According to PBEsol molecular dynamics, one impact of a neutral 25 eV O atom on amorphous SiO2 with 1.4 free OH per nm² (incident along the normal, aimed at a point 0.1 Å from the highest Si atom, on a line that passes 1.28 Å from O at the top and 1.96 Å from H 0.1 Å above the top, slab at 0 K) (remark: not checked against measurements; one trajectory, not a mean; a learned potential made the glass) has a greatest depth of the O (below the host's highest atom, negative above it) of -0.13 Å and a greatest recoil energy of any of the slab's atoms of 14.30 eV.